crystal	space group	system	functional	remark	directionally averaged hole effective mass (harmonic mean) [m₀]	experiment
K₂PtC₂	#164	-	rSCAN	doubtful	0.467	-
Li2SrTa2O7	I4/mmm	-	DFT (PBEsol)	-	1.520	-
Li₆O₂BrCl	#123	1:1 superlattice	DFT (PBEsol)	doubtful	1.102	-
ScGaO3	R3c	-	DFT (PBEsol)	doubtful	1.991	-
AlGaB₂P₄	#156	1:1 superlattice	DFT (PBEsol)	doubtful: the gap is so narrow that the bands may be inverted	0.351	-
MgZnCd₂Te₄	#115	1:1 superlattice	GLLB-SC	-	0.280	-
MgCdSi₂As₂P₂	#5	1:1 superlattice	DFT (r2SCAN)	-	0.300	-
LiCuTa₂O₆	#155	1:1 superlattice	DFT (PBE)	doubtful	3.559	-
Na2TaNbO6	Pmm2	2 + 2 superlattice	DFT (r2SCAN)	doubtful	1.627	-
InZnSiN₃	#9	-	DFT (r2SCAN)	-	0.812	-
ordered GeS₀.₂₅Se₀.₇₅	#6	-	rev-vdW-DF2	doubtful	0.474	-
ferroelectric LiNbO3	R3c	-	DFT (r2SCAN)	doubtful	1.931	-
Zn₃Cd₃S₂Se₂Te₂	#7	2:2 superlattice	DFT (PBE)	-	0.192	-
4H-ZnS	-	-	DFT-LDA	-	0.374	ZnS (phase not stated): hole mass 0.58 m_e
CdMg₃Se₂S₂	#8	1:1 superlattice	TPSS	-	0.596	-
WMoSeSTe₂	#156	1:1 superlattice	rev-vdW-DF2	-	1.101	-
PbBr₂	#136	-	LDA (VWN)	-	1.159	-
Li₂TaNbO₆	#146	2:2 superlattice	DFT (PBEsol)	-	2.148	-
ScInGa₂O₆	#164	1:1 superlattice	DFT (PBE)	-	2.034	-
ordered AlP₀.₅As₀.₅	#115	-	GLLB-SC	-	0.335	-
CsRbSn₂Br₆	#123	2:2 superlattice	PBE+D3(BJ)	-	0.047	-
MoWS₃Se	#156	1:1 superlattice	GLLB-SC	-	0.754	-
BaSrTi2O6	P4mm	1 + 1 superlattice	DFT (PBEsol)	-	1.262	-
AlBP2	P3m1	-	WC	-	0.410	-